DFT results

Crystal	System	Method	Remark	Lowest (imaginary) vibrational frequency of O in the frozen host, of three modes [1/cm]	O vibrational frequency (host atoms fixed, middle of three modes) [1/cm]	Oxygen vibrational wavenumber in the fixed host (highest of three modes) [1/cm]
single O atom inserted into amorphous Pd80Si20	in one cell, at the highest saddle of the easiest endless path, with nearby atoms Pd 2.13, Pd 2.15, Pd 2.24, Pd 2.24, Pd 2.61, Pd 2.64 Å away	r2SCAN	a learned potential made the glass	102	323	362